amorphous In-Zn-O with In:Zn = 2:1, Zn atom (bonded to 4 O and 1 H; to 5 O without the defect; 2.15 Å from the defect) at an O vacancy holding one H (charge -1; as H on metal; the missing O was bonded to 2 In and 2 Zn; nearest metals Zn at 1.8 Å, In at 1.8 Å, Zn at 2.3 Å, In at 2.3 Å and Zn at 3.3 Å) by r²SCAN (remark: not checked against measurements; a learned potential made the glass; the structure isn't a minimum in HSE06; it may ionize in a larger cell; metals trap two of the electrons, and in HSE06 such forms are almost never as stable as charge +1; without the cell's charged background, about 0.2 eV higher per unit of positive charge; with the core hole its sign may differ) → initial-state Zn 1s core-level binding energy shift relative to the Zn average in the defect-free film -0.04 eV, Zn 1s binding energy shift without final-state effects, relative to the same atom in the absence of the defect 0.42 eV
amorphous Ga-Zn-O with Ga:Zn = 1:1, Zn atom (bonded to 4 O; 2.42 Å from the defect) at interstitial H (charge +1; as a hydroxyl; nearest metals Zn at 2.4 Å, Zn at 2.4 Å, Zn at 2.6 Å, Ga at 2.7 Å and Zn at 2.7 Å) by r²SCAN (remark: not checked against measurements; a learned potential made the glass; includes a lasting rearrangement of the glass; without the cell's charged background, about 0.2 eV higher per unit of positive charge; with the core hole its sign may differ) → initial-state Zn 1s core-level binding energy shift relative to the Zn average in the defect-free film 0.03 eV, Zn 1s binding energy shift without final-state effects, relative to the same atom in the absence of the defect -0.01 eV
a-InGaZnO4 at a low density of 5.24 g/cm³, Zn atom (bonded to 4 O; 2.40 Å from the defect) at interstitial H (charge +1; as a hydroxyl; nearest metals Zn at 2.4 Å, Zn at 2.4 Å, Zn at 2.7 Å, In at 2.8 Å and Ga at 2.9 Å) by r²SCAN (remark: not checked against measurements; a learned potential made the glass; includes a lasting rearrangement of the glass; without the cell's charged background, about 0.2 eV higher per unit of positive charge; with the core hole its sign may differ) → initial-state Zn 1s core-level binding energy shift relative to the Zn average in the defect-free film -0.23 eV, Zn 1s binding energy shift without final-state effects, relative to the same atom in the absence of the defect 0.07 eV
amorphous Ga-Zn-O with Ga:Zn = 2:1, Zn atom (bonded to 4 O; 2.69 Å from the defect) at an O vacancy holding two H (charge +2; as one H on metal and a hydroxyl; the missing O was bonded to 2 Ga and 2 Zn; nearest metals Ga at 1.9 Å, Zn at 1.9 Å, Ga at 2.4 Å, Zn at 2.5 Å and Zn at 3.3 Å) by r²SCAN (remark: not checked against measurements; a learned potential made the glass; without the cell's charged background, about 0.2 eV higher per unit of positive charge; with the core hole its sign may differ) → initial-state Zn 1s core-level binding energy shift relative to the Zn average in the defect-free film -0.16 eV, Zn 1s binding energy shift without final-state effects, relative to the same atom in the absence of the defect 0.18 eV
amorphous In-Zn-O with In:Zn = 1:5, Zn atom (bonded to 4 O; 3.63 Å from the defect) at an O vacancy (charge 0; the missing O was bonded to 1 In and 3 Zn; nearest metals Zn at 1.7 Å, In at 1.8 Å, Zn at 2.1 Å, Zn at 2.2 Å and Zn at 3.2 Å) by r²SCAN (remark: not checked against measurements; a learned potential made the glass; includes a lasting rearrangement of the glass; with the core hole its sign may differ) → initial-state Zn 1s core-level binding energy shift relative to the Zn average in the defect-free film 0.28 eV, Zn 1s binding energy shift without final-state effects, relative to the same atom in the absence of the defect 0.10 eV
amorphous 1:3:6 indium-gallium-zinc oxide, Zn atom (bonded to 5 O; 3.90 Å from the defect) at an O vacancy holding one H (charge +1; as H on metal; the missing O was bonded to 1 In, 1 Ga and 2 Zn; nearest metals Zn at 1.9 Å, Zn at 2.0 Å, Ga at 2.4 Å, In at 2.4 Å and Zn at 2.9 Å) by r²SCAN (remark: not checked against measurements; a learned potential made the glass; without the cell's charged background, about 0.2 eV higher per unit of positive charge; with the core hole its sign may differ) → initial-state Zn 1s core-level binding energy shift relative to the Zn average in the defect-free film 0.35 eV, Zn 1s binding energy shift without final-state effects, relative to the same atom in the absence of the defect 0.17 eV
amorphous Ga-Zn-O with Ga:Zn = 1:2, Zn atom (bonded to 4 O; 3.65 Å from the defect) at interstitial H (charge -1; as H on metal; nearest metals Zn at 1.7 Å, Zn at 1.8 Å, Zn at 1.9 Å, Zn at 2.6 Å and Zn at 3.3 Å) by r²SCAN (remark: not checked against measurements; a learned potential made the glass; usually not the lowest form at this charge; without the cell's charged background, about 0.2 eV higher per unit of positive charge; with the core hole its sign may differ) → initial-state Zn 1s core-level binding energy shift relative to the Zn average in the defect-free film -0.37 eV, Zn 1s binding energy shift without final-state effects, relative to the same atom in the absence of the defect -0.10 eV
amorphous 2:1:1 indium-gallium-zinc oxide, Zn atom (bonded to 3 O; 3.90 Å from the defect) at an O vacancy holding one H (charge -1; as H on metal; the missing O was bonded to 1 In, 1 Ga and 1 Zn; nearest metals Ga at 1.5 Å, In at 1.9 Å, Zn at 2.4 Å, Ga at 3.4 Å and Ga at 3.6 Å) by r²SCAN (remark: not checked against measurements; a learned potential made the glass; it may ionize in a larger cell; metals trap two of the electrons, and in HSE06 such forms are almost never as stable as charge +1; without the cell's charged background, about 0.2 eV higher per unit of positive charge; with the core hole its sign may differ) → initial-state Zn 1s core-level binding energy shift relative to the Zn average in the defect-free film 0.38 eV, Zn 1s binding energy shift without final-state effects, relative to the same atom in the absence of the defect -0.07 eV